the gas-phase reaction VO(OEt)3 → VO(OEt)2 + OEt was studied in PBE0-D3(BJ), where its d(V-O) to the leaving ligand in the reactant equals 1.756 Å, its total bond order to the leaving ligand (Wiberg-Mayer analysis) equals 0.93, its relaxed force constant of the bond that breaks equals 403 N/m, its QTAIM charge of the leaving ligand in the reactant equals -0.49 e and its ΔE_elec for dissociation into unrelaxed fragments equals 389 kJ mol⁻¹.